Compound	Symmetry	Method	Remark	Mixing enthalpy with respect to C2/m Ba$_{2}$CaB$_{2}$S$_{6}$ and C2/m Ba$_{2}$CaB$_{2}$Se$_{6}$ [meV atom⁻¹]
Ba$_{2}$CaB$_{2}$Se$_{2}$S$_{4}$	P-1, No. 2	r²SCAN-L	doubtful: it includes the strain energy of another functional's geometry	5.044